First-principles data

Ti diffusion along the Σ5 (001) twist grain boundary in fcc Al
functional: r2SCAN meta-GGA
remark: this method missed its lab check; may depend on the cell's width
activation energy for migration of the Ti–vacancy pair on Al sites along [310]: 1.33 eV